r2SCAN ΔSCF predicts that a nearest-neighbor Mg_In–Sn_In pair in bixbyite indium sesquioxide [#206] (charge 0, on the In site with 6 O at 2.13 to 2.23 Å and the In site with 6 O at 2.18 Å, atom: Sn with 6 O at 2.06 to 2.11 Å, part of the defect) (remark: such values missed their lab check, which had only other elements) has a Sn 3d core-level shift with respect to Sn_In in the +1 charge state of -0.45 eV, a Sn 3d BE shift due to initial-state effects, relative to the Sn-on-In defect at q = +1 of -0.45 eV and a final-state component of the Sn 3d CLS (vs. Sn_In with q = +1) of 0.00 eV. HSE06 ΔSCF on r2SCAN geometries gives a nearest-neighbor Y_Sn–V_Sn pair in α-stannous oxide [#129] (charge -1, atom: Sn with 3 O at 2.11 to 2.18 Å, 2.2 Å from the defect) (remark: such values missed their lab check, which had only other elements) a Sn 3d binding energy shift with respect to the pristine bulk of -0.26 eV. HSE06 ΔSCF on r2SCAN geometries gives a nearest-neighbor Sn_Ge–Li_i pair in germanium (at the measured lattice, charge +1, atom: Sn with 4 Ge at 2.57 to 2.63 Å and 1 Li at 2.89 Å, part of the defect) (remark: such values missed their lab check, which had only other elements; one k-point can split like atoms by about 0.3 eV) a Sn 3d core-level shift with respect to Sn_Ge in the 0 charge state of 0.30 eV.